| Crystal | Space group | System | Theory | Remark | Result |
|---|---|---|---|---|---|
| rutile titanium dioxide | - | magnesium-fluorine pair (Mg_Ti–F_O) | HSE06 | sensitive to the host's soft mode; the host may rearrange around F_O–Mg_Ti(+1) | E_bind for F_O^+ + Mg_Ti^0 ⇌ (F_O-Mg_Ti)^+ (positive if bound) 0.32 eV |
| LaPdP | P63/mmc | (10-10) surface, a half layer of La termination above PdP | r2SCAN | - | mean tensile surface stress (τ11 + τ22)/2 -0.8 N/m |
| ZnNiPdF6 | P-31c | (10-12) surface, 2 F termination above 2 F and ZnNi, from the bulk band edges | HSE06 | - | ionisation energy 8.4 eV |
| La4B4Br5 | C2/m | (001) surface, a half layer of Br termination above Br and La | r2SCAN+rVV10 | - | workfunction 3.7 eV |
| 2H-MoS2 | P63/mmc | Br on S's site | HSE06 | - | zero-phonon line energy E_ZPL for capture of a hole by the defect with charge 0 0.91 eV; E_rel (h⁺ capture at q = 0) 0.20 eV; ⟨ħω⟩ (h⁺ capture, initial q = 0) 28 meV; lower bound on the electron–phonon coupling strength (Huang–Rhys S) for hole capture at defect charge 0 7.3; classical barrier for nonradiative hole capture in charge state 0 0.63 eV; photoluminescence peak energy for radiative recombination of a valence-band hole with the defect in charge state 0 0.71 eV |
| MgMnGe | P4/nmm | (001) surface, Mg termination above Ge | r2SCAN | - | local magnetic moment of the topmost Mn atoms 3.61 Bohr magnetons |
| Zr0.267Ti0.733S3 | P21/m | configurationally random alloy | r2SCAN+rVV10 | - | atomic volume 19 Å³ per atom |
| Mg2RuH6 | Fm-3m | (331) surface, 2 H (out of MgH3) termination above MgH (out of MgH3) and Ru | r2SCAN | - | surface energy σ 0.7 J m⁻² |
| SiAs4Se8 | F-43m | (100) surface, As2Se4 termination above Si | r2SCAN+rVV10 | - | surface energy σ 0.3 J m⁻² |
| Cu3Nb2O8 | P-1 | (12-2) surface, CuO3 termination above CuNb2O2 | r2SCAN | - | height of occupied surface states above the valence-band maximum (VBM) 0.32 eV; surface LUMO depth below the bulk conduction band minimum 0.17 eV; mean tensile surface stress (τ11 + τ22)/2 1.0 N/m |
| ordered Mg0.125Zn0.875O | P3m1 | lithium substituting for magnesium (Li_Mg) | r2SCAN with HSE06 band edges | further charges may be stable | number of singly occupied orbitals in the 0 charge state 1; number of singly occupied orbitals in the -1 charge state 0.00 |
| alpha-tin monoxide | P4/nmm | nitrogen-indium pair (N_O–In_Sn) | HSE06 | - | (-/0) level relative to the valence band maximum 0.25 eV; (-/0) level's depth below the conduction band minimum 0.36 eV; (2-/-) level relative to the valence band maximum 0.44 eV; (2-/-) level's depth below the conduction band minimum 0.18 eV |